Simulation summary

According to r2SCAN, Co2 Ga4 Mn1 (space group No. 123) has a formation energy of -0.19 eV per atom.
According to r2SCAN, Al1 In1 O1 (space group No. 9) (spin-restricted) has a D_calc of 5.18 g cm⁻³, an E_coh per atom of 4.71 eV per atom and a DOS(E_F) of 0.12 per eV per atom.
According to r2SCAN+rVV10, F6 Nb1 Sn1 (space group No. 12) has a calculated minimum direct energy gap of 2.73 eV.
According to r2SCAN, Ca1 O4 Tl2 (space group No. 63) has a B_0 of 129 GPa.
At the r2SCAN level, Fe3 La3 V4 (space group No. 164) shows a D_calc of 6.07 g cm⁻³, an energy relative to competing phases of 134 meV per atom, an E_coh per atom of 4.39 eV per atom and a DOS(E_F) of 0.82 per eV per atom.
At the r2SCAN level, O24 Sb7 Y9 (space group No. 35) shows a formation energy of -2.82 eV per atom.
According to AFQMC on cohesion (with the RPA's size correction), Li1 Na1 O2 (space group No. 67) has an E_coh (AFQMC) of 3.37 eV per atom and a fraction of the cohesive energy due to electron correlation of 49 %.
At the r2SCAN+rVV10 level, Fe1 I1 Mn1 Se2 (space group No. 12) shows a D_calc of 5.03 g cm⁻³, an energy relative to competing phases of 62 meV per atom and an E_coh per atom of 3.61 eV per atom.
According to r2SCAN, BaIn2ZrSe6 (space group P-1) has a V/N of 30.9 Å³ per atom.
At the r2SCAN level, Ni1 Si2 V1 (space group No. 55) shows a D_calc of 5.69 g cm⁻³, an energy relative to competing phases of 44 meV per atom, an E_coh per atom of 5.15 eV per atom and a DOS(E_F) of 0.42 per eV per atom.
At the r2SCAN level, B1 In4 (space group No. 166) shows a V/N of 23.7 Å³ per atom.
At the r2SCAN level, Be4 Ca1 Mg1 P4 (space group No. 119) shows a net magnetization of 0.00 μ_B/atom.
According to r2SCAN, Ba1 Sb2 Te4(102) (space group No. 62) (remark: perhaps lowered by a distortion) has a γ_surf of 0.27 J/m2.
At the a study of an altermagnet's splitting in HSE06 (with r2SCAN+U's k-mesh correction) level, LiMnO2 (space group I41/a) (remark: from a coarse k-mesh) shows an average altermagnetic spin splitting (HSE06) of 0.066 eV.
At the r2SCAN level, Si3 Sr1 W5 (space group No. 51) shows a formation energy of -0.17 eV per atom.
At the r2SCAN level, Ba2 Bi1 In1 O6(100) (space group No. 225) shows a γ_surf of 1.05 J/m2.
According to the RPA on a reaction (on r2SCAN's orbitals), Ni5 Pd3 (space group No. 123) has an energy released on reaction with solid S (RPA) of 0.97 eV per S atom.
At the r2SCAN level, O6 Ra1 Sn1 W1 (space group No. 63) shows a calculated minimum direct energy gap of 3.43 eV.
At the r2SCAN+U level, Cr1 Li2 O3 (space group No. 70) shows a shear modulus of 87 GPa and an elastic modulus (E) of 214 GPa.
According to r2SCAN, Al9 Co2 (space group No. 14) has a D_calc of 3.71 g cm⁻³, an energy relative to competing phases of -17 meV per atom, an E_coh per atom of 4.08 eV per atom and a DOS(E_F) of 0.23 per eV per atom. Experimentally, Al9 Co2 (P21/c) has a density of 3.67 g/cm³ (monoclinic) and a cohesive energy of 3.88 eV per atom (derived from measured elemental cohesive energies and formation heat).
At the r2SCAN level, O5 V2(130) (space group No. 35) shows a γ_surf of 0.39 J/m2.
According to r2SCAN+rVV10, KTl2Fe3O6 (space group P21) has a largest atom-resolved magnetic moment of 3.49 μ_B, a magnetization of 0.00 T and an energy of the lowest non-ferromagnetic order relative to the ferromagnetic state of -406 meV per magnetic atom.
At the r2SCAN level, Ru2 Si1 Sr1 (space group No. 11) shows a largest atom-resolved magnetic moment of 0.16 μ_B, a magnetization of 0.00 T, an absolute DOS spin polarization at E_F of 0.00 % and an energy of the lowest non-ferromagnetic order relative to the ferromagnetic state of -25 meV per magnetic atom.
At the r2SCAN level, spinel Mg2GeO4 shows a D_calc of 4.39 g cm⁻³, an energy relative to competing phases of -18 meV per atom and an E_coh per atom of 5.23 eV per atom. Experiment gives it a density of 4.38 g/cm³ (spinel).